We ran DFT-r2SCAN on tetragonal Au$_4$Cu$_7$Pt$_{20}$Ir (P4/mmm) and found that its E$_{form}$ is -0.06 eV/atom.
We ran DFT-r2SCAN on tetragonal RuNb$_3$ (P4/mmm) and found that its E$_{form}$ is -0.22 eV/atom.